DFT results

Q: What does r2SCAN meta-GGA give for Ga3Al2N2Sb3 (No. 8)?
A: The lattice constant a is 12.43 Å, the lattice constant b is 3.886 Å, the lattice constant c is 9.620 Å, the density is 5.336 g/cm³, the mean distance to the nearest neighbour is 2.232 Å and the β of the conventional cell is 118.4 °.

Task: estimate the r2SCAN meta-GGA result for WMoPt2 (No. 6).
Answer: lattice constant a 5.600 Å, lattice constant b 4.482 Å and lattice constant c 5.600 Å